[PET-OMat-S (machine-learned potential)] NaCl-type InTe, I on the Te site, substituted fraction x = 1/16: ΔE_sub = -0.13 eV